{"compound": "CrCoRh6", "space_group": "P4/mmm, no. 123", "method": "r2SCAN", "magnetization M [μB/atom]": 0.00}
{"compound": "HfCo3B", "space_group": "Pm-3m, no. 221", "method": "r2SCAN", "magnetization M [μB/atom]": 0.00}